{"compound": "glassy Ga2O3", "system": "Ga atom (bonded to 4 O; 3.12 Å from the defect) at interstitial H (charge -1; as a hydroxyl; nearest metals Ga at 2.5 Å, Ga at 2.6 Å, Ga at 3.1 Å, Ga at 3.1 Å and Ga at 3.2 Å)", "method": "r²SCAN", "remark": "such values missed their lab check; a learned potential made the glass; metals trap two of the electrons; includes a lasting rearrangement of the glass", "quadrupole coupling C_Q of ⁷¹Ga [MHz]": -20.1, "field-gradient asymmetry η": 0.12}
{"compound": "amorphous oxide with a metal composition of In:Ga:Zn = 1:2:1", "system": "Ga atom (bonded to 5 O at 1.85 to 2.10 Å), quenched sample no. 7, free of defects", "method": "LAK on r2SCAN geometries", "remark": "such values missed their lab check; a learned potential made the glass", "quadrupole coupling C_Q of ⁷¹Ga [MHz]": -11.4}
{"compound": "amorphous In-Ga mixed oxide with a molar In-to-Ga ratio of 1:5", "system": "Ga atom (bonded to 5 O; 2.57 Å from the defect) at interstitial H (charge -1; as a hydroxyl; nearest metals Ga at 2.6 Å, Ga at 2.6 Å, Ga at 2.8 Å, Ga at 2.8 Å and In at 3.0 Å)", "method": "r²SCAN", "remark": "such values missed their lab check; a learned potential made the glass; the structure isn't a minimum in HSE06; metals trap two of the electrons, and in HSE06 such forms are almost never as stable as charge +1; includes a lasting rearrangement of the glass", "quadrupole coupling C_Q of ⁷¹Ga [MHz]": 16.0, "field-gradient asymmetry η": 0.28}
{"compound": "amorphous Ga-Zn mixed oxide with a molar Ga-to-Zn ratio of 5:1", "system": "Ga atom (bonded to 4 O; 3.10 Å from the defect) at an O vacancy holding one H (charge +1; as H on metal; the missing O was bonded to 3 Ga; nearest metals Ga at 1.8 Å, Ga at 2.1 Å, Ga at 2.9 Å, Ga at 3.1 Å and Ga at 3.7 Å)", "method": "LAK on r2SCAN geometries", "remark": "such values missed their lab check; a learned potential made the glass; includes a lasting rearrangement of the glass", "quadrupole coupling C_Q of ⁷¹Ga [MHz]": 14.3}
{"compound": "amorphous Ga-Zn mixed oxide with a molar Ga-to-Zn ratio of 2:1", "system": "Ga atom (bonded to 4 O at 1.83 to 1.87 Å) (the higher in coupling of 2 such), quenched sample no. 3, free of defects", "method": "r2SCAN with semicore states", "remark": "such values missed their lab check; a learned potential made the glass", "quadrupole coupling C_Q of ⁷¹Ga [MHz]": -11.3}
{"compound": "amorphous oxide with a metal composition of In:Ga:Zn = 3:2:1", "system": "Ga atom (bonded to 5 O; to 4 O without the defect; 2.67 Å from the defect) at an O vacancy (charge +2; the missing O was bonded to 1 In, 2 Ga and 1 Zn; nearest metals In at 2.3 Å, Zn at 2.4 Å, Ga at 2.6 Å, Ga at 2.7 Å and Ga at 3.1 Å)", "method": "r²SCAN", "remark": "such values missed their lab check; a learned potential made the glass", "quadrupole coupling C_Q of ⁷¹Ga [MHz]": 20.5, "field-gradient asymmetry η": 0.85}
{"compound": "amorphous In-Ga-Zn oxide (In:Ga:Zn = 1:4:1)", "system": "Ga atom (bonded to 6 O; 3.74 Å from the defect) at an O vacancy (charge +2; the missing O was bonded to 1 In, 2 Ga and 1 Zn; nearest metals In at 2.4 Å, Ga at 2.5 Å, Zn at 2.7 Å, Ga at 2.8 Å and Zn at 3.2 Å)", "method": "r²SCAN", "remark": "such values missed their lab check; a learned potential made the glass; includes a lasting rearrangement of the glass", "quadrupole coupling C_Q of ⁷¹Ga [MHz]": -16.7, "field-gradient asymmetry η": 0.56}
{"compound": "amorphous Ga-Zn oxide (Ga:Zn = 1:1)", "system": "Ga atom (bonded to 4 O; 3.70 Å from the defect) at an O vacancy with one H 2.4 Å away (charge -1; as H on metal; the missing O was bonded to 1 Ga and 2 Zn; the metals nearest to the vacant site are Ga at 1.4 Å, Zn at 1.6 Å, Zn at 1.7 Å, Ga at 3.3 Å and Ga at 3.4 Å)", "method": "HSE06 on r2SCAN geometries", "remark": "such values missed their lab check; a learned potential made the glass; metals trap two of the electrons", "quadrupole coupling C_Q of ⁷¹Ga [MHz]": -11.4}
{"compound": "amorphous In-Ga-Zn oxide (In:Ga:Zn = 1:3:6)", "system": "Ga atom (bonded to 4 O; to 5 O without the defect; 3.35 Å from the defect) at interstitial H (charge -1; as H on metal; nearest metals Zn at 1.7 Å, Zn at 1.7 Å, Ga at 2.9 Å, Zn at 3.1 Å and Ga at 3.4 Å)", "method": "LAK on r2SCAN geometries", "remark": "such values missed their lab check; a learned potential made the glass; usually not the lowest form at this charge; the sign means little, as η is near 1", "quadrupole coupling C_Q of ⁷¹Ga [MHz]": -27.9}
{"compound": "amorphous In-Ga mixed oxide with a molar In-to-Ga ratio of 1:2", "system": "Ga atom (bonded to 4 O; 2.50 Å from the defect) at interstitial H (charge -1; as a hydroxyl; nearest metals Ga at 2.4 Å, Ga at 2.4 Å, Ga at 2.5 Å, In at 2.6 Å and Ga at 3.1 Å)", "method": "LAK on r2SCAN geometries", "remark": "such values missed their lab check; a learned potential made the glass; metals trap two of the electrons, and in HSE06 such forms are almost never as stable as charge +1; includes a lasting rearrangement of the glass", "quadrupole coupling C_Q of ⁷¹Ga [MHz]": 14.0}
{"compound": "amorphous Ga-Zn mixed oxide with a molar Ga-to-Zn ratio of 1:5", "system": "Ga atom (bonded to 4 O at 1.80 to 1.89 Å) (the lower in coupling of 2 such), quenched sample no. 3, free of defects", "method": "LAK on r2SCAN geometries", "remark": "such values missed their lab check; a learned potential made the glass", "quadrupole coupling C_Q of ⁷¹Ga [MHz]": -14.5}
{"compound": "a-InGaZnO4 obtained at a quenching rate of 3 K ps⁻¹", "system": "Ga atom (bonded to 4 O; 3.30 Å from the defect) at an O vacancy (charge 0; the missing O was bonded to 1 In, 1 Ga and 1 Zn; nearest metals Zn at 1.5 Å, In at 1.6 Å, Ga at 2.6 Å, Ga at 3.3 Å and In at 3.7 Å)", "method": "LAK on r2SCAN geometries", "remark": "such values missed their lab check; a learned potential made the glass", "quadrupole coupling C_Q of ⁷¹Ga [MHz]": 23.8}
{"compound": "amorphous oxide with a metal composition of In:Ga:Zn = 1:1:2", "system": "Ga atom (bonded to 4 O at 1.80 to 1.96 Å), quenched sample no. 7, free of defects", "method": "LAK on r2SCAN geometries", "remark": "such values missed their lab check; a learned potential made the glass", "quadrupole coupling C_Q of ⁷¹Ga [MHz]": 22.1}